Calculated properties

Within RPBE on rescaled r2SCAN geometries, decohesion at a (001) layer of niobium atoms substituting for molybdenum in moly disilicide [I4/mmm, no. 139] (C11b-type structure, Nb coverage 2.44 nm⁻² (1 per 4 in-plane primitive cells), neutral supercell, cut across a 1.33 Å interplanar gap, both faces Si-terminated) (remark: not checked against measurements) is found to have a change in the rigid work of separation per Nb atom (from the pure crystal's) of -0.10 eV, a peak traction (in rigid separation, estimated at r2SCAN's peak opening) of 31.6 GPa and a relative change in the peak traction (from the pure crystal's, estimated at r2SCAN's peak opening) of -1.9 %.